DFT results

According to LDA, a slab model of the (10-10) surface of intermetallic MgSc3In2 (approximately 9 Å thick, {211} in cubic notation, with lead replacing the outermost indium) has a near-Fermi-level density of states (DOS, window half-width ≈ 0.2 eV) of 1.103 states/eV per atom.
According to r2SCAN+rVV10, the (100) surface of intermetallic CoPt3Ni2 (C2/m, no. 12) (6.5 Å slab) has a near-Fermi-level density of states (DOS, window half-width ≈ 0.2 eV) of 0.927 states/eV per atom, a spin polarization near the Fermi level of -56.27 % and a largest atomic spin magnetic moment of 2.188 Bohr magnetons.
According to r2SCAN, intermetallic CaPt2In (P63/mmc, no. 194) has a near-Fermi-level density of states (DOS, window half-width ≈ 0.2 eV) of 0.384 states/eV per atom.
According to HSE06, the (110) surface of Rh5Cu (C2/m) (10.2 Å film) has a near-Fermi-level density of states (DOS, window half-width ≈ 0.2 eV) of 0.923 states/eV per atom.
At the r2SCAN level, the (10-11) surface of ZrCo6Si6 (zirconium cobalt silicide) (P6/mmm, no. 191) (11.0 Å slab) shows a near-Fermi-level density of states (DOS, window half-width ≈ 0.2 eV) of 0.571 states/eV per atom.
According to MS1, ThRuSi3 (I4mm) has a near-Fermi-level density of states (DOS, window half-width ≈ 0.2 eV) of 0.356 states/eV per atom.
At the HSE12s level, the (110) surface of HfNbTi3C5 (I4mm) (6.6 Å film) shows a near-Fermi-level density of states (DOS, window half-width ≈ 0.2 eV) of 0.144 states/eV per atom.
According to r2SCAN, the (100) surface of intermetallic NbMo (P4/nmm, no. 129) (9.0 Å slab) (remark: doubtful) has a near-Fermi-level density of states (DOS, window half-width ≈ 0.2 eV) of 0.872 states/eV per atom.
At the HSE06 level, the (100) surface of WAlO4 (tungsten aluminum oxide) (Cmmm, no. 65) (15.9 Å slab) shows a near-Fermi-level density of states (DOS, window half-width ≈ 0.2 eV) of 0.065 states/eV per atom.
At the PBEsol level, the (110) surface of intermetallic Nb3Cr (Fm-3m, no. 225) (4.5 Å slab) shows a near-Fermi-level density of states (DOS, window half-width ≈ 0.2 eV) of 1.517 states/eV per atom.
At the LDA level, the (010) surface of intermetallic MnNi5 (Cmmm, no. 65) (20.9 Å slab) shows a near-Fermi-level density of states (DOS, window half-width ≈ 0.2 eV) of 1.484 states/eV per atom, a spin polarization near the Fermi level of -7.74 % and a largest atomic spin magnetic moment of 2.804 Bohr magnetons.
According to BEEF-vdW, the (10-10) surface of Sr2Zn6Ga3 (P-62m) (20.0 Å film) has a near-Fermi-level density of states (DOS, window half-width ≈ 0.2 eV) of 0.422 states/eV per atom.
At the PBEsol level, the (001) surface of intermetallic MnAu2Ag6 (C2/m, no. 12) (12.1 Å slab) shows a near-Fermi-level density of states (DOS, window half-width ≈ 0.2 eV) of 0.373 states/eV per atom and a largest atomic spin magnetic moment of 4.112 Bohr magnetons.
According to PBEsol, the (101) surface of Co2TlSe2 (I4/mmm) (10.9 Å film) has a near-Fermi-level density of states (DOS, window half-width ≈ 0.2 eV) of 0.858 states/eV per atom and a largest atomic spin magnetic moment of 0.000 Bohr magnetons.
At the HSE06 level, the (101) surface of Zr2Ni2Ag (P4/mbm) (8.9 Å film) shows a near-Fermi-level density of states (DOS, window half-width ≈ 0.2 eV) of 0.593 states/eV per atom.
At the EV93 level, a (101) film of MgSc4Ag (about 13 Å thick, with Y for the outermost Sc) shows a near-Fermi-level density of states (DOS, window half-width ≈ 0.2 eV) of 1.551 states/eV per atom.
According to PBEsol, a slab model of the (11-20) surface of PdAuSnSb (palladium gold tin antimonide) (thickness ≈ 8 Å, Si substituted for the outermost Sn) has a near-Fermi-level density of states (DOS, window half-width ≈ 0.2 eV) of 0.380 states/eV per atom.
At the r2SCAN+SOC level, the (010) surface of La3NSeTe (P21/m, no. 11) (8.4 Å slab) shows a near-Fermi-level density of states (DOS, window half-width ≈ 0.2 eV) of 0.714 states/eV per atom.
At the PBEsol level, a slab model of the (11-20) surface of RuB (ruthenium monoboride) (thickness ≈ 7 Å, Fe substituted for the outermost Ru) shows a near-Fermi-level density of states (DOS, window half-width ≈ 0.2 eV) of 0.492 states/eV per atom, a spin polarization near the Fermi level of -46.58 % and a largest atomic spin magnetic moment of 1.557 Bohr magnetons.
According to LDA, the (0001) surface of intermetallic Mg3YZn3 (P63/m, no. 176) (9.1 Å slab) (remark: doubtful) has a near-Fermi-level density of states (DOS, window half-width ≈ 0.2 eV) of 0.700 states/eV per atom.
According to HSE06, the (110) surface of intermetallic Mn5Fe2Ni3 (P4/mmm, no. 123) (4.0 Å slab) has a near-Fermi-level density of states (DOS, window half-width ≈ 0.2 eV) of 0.378 states/eV per atom and a largest atomic spin magnetic moment of 4.196 Bohr magnetons.
At the HSEsol level, the (100) surface of intermetallic Fe2Co2Ni (I4mm, no. 107) (4.9 Å slab) (remark: doubtful: the run may have ended in a false, metastable or unconverged electronic or spin state) shows a near-Fermi-level density of states (DOS, window half-width ≈ 0.2 eV) of 0.359 states/eV per atom, a spin polarization near the Fermi level of -30.11 % and a largest atomic spin magnetic moment of 3.333 Bohr magnetons.
According to HISS, the (110) surface of intermetallic ScAg8 (I4/mmm, no. 139) (12.2 Å slab) has a near-Fermi-level density of states (DOS, window half-width ≈ 0.2 eV) of 0.345 states/eV per atom.
According to HSE06, the (10-10) surface of intermetallic La2Cu3Ga6 (P-62m, no. 189) (6.6 Å slab) has a near-Fermi-level density of states (DOS, window half-width ≈ 0.2 eV) of 0.610 states/eV per atom.